| formula | system | method | remark | barrier to domain-wall motion in the defect-free reference, same wall area [eV] |
|---|---|---|---|---|
| substitutional lanthanum at the Hf site in the 180° polarization domain wall lying on (010) in Pca2_1 HfO2 | with the tetragonal pattern kept and the polar layers in register, at -2% biaxial strain across the polar axis, charge -1, defect at (0, 0, 0) of the non-polar parent's cell, one defect per 52 Å² of wall, wall moving with oxygen staying in its cation tetrahedron | LDA on r2SCAN+rVV10 geometries | not checked against measurements; may be far too low, as this method favours a form midway through the step | 0.064 |
| substitutional chromium at the Hf site in the 180° polarization domain wall lying on (010) in Pca2_1 Hf0.5Zr0.5O2 | with the tetragonal pattern reversed and the polar layers in register, which is locally Pbca, cations ordered in planes that alternate along c, charge -1, defect at (0, 0, 0) of the non-polar parent's cell, one defect per 53 Å² of wall, wall moving with oxygen crossing the cation plane | LDA on r2SCAN+rVV10 geometries | not checked against measurements | 0.766 |
| Hf_Zn at the 180° domain wall parallel to (21-30) in hexagonal wurtzite ZnO | an IDB* with a kink every 2½ cells, whose step moves those kinks, charge +2, one defect per 89 Å² of wall | PBEsol on r2SCAN+rVV10 geometries | not checked against measurements | 0.482 |
| Y_Hf–V_O complex at the 180° (110) domain wall in orthorhombic Pca2_1 Hf0.5Zr0.5O2 | with the tetragonal pattern reversed and the polar layers in register, cations ordered in planes that alternate along c, charge +1, defect at (0, 0, 0) and (0.25, -0.25, 0.25) of the non-polar parent's cell, 3-fold O site, one defect per 74 Å² of wall, wall moving with oxygen crossing the cation plane | LDA on r2SCAN+rVV10 geometries | not checked against measurements; depends on the cell's width | 0.257 |